Calculated properties

formula & case & functional & remark & κ$_{lat}$ at room temperature with defect-induced IFC changes alone (defect mass set to zero) [W/(m·K)] \\
\hline
4H-silicon carbide & Mg in an interstitial position (Mg$_\text{i}$), 4H, q = +2, n$_{def}$ = 1×10²⁰ cm⁻³, without phonon-carrier scattering, isotropic average & PBEsol (partly with r2SCAN force constants) + T-matrix and Boltzmann transport & the same calculation in r2SCAN missed its lab check on dopants that give free carriers; the defect's scattering is probably a little low; from a small supercell, whose images affect the defect strongly & 297 \\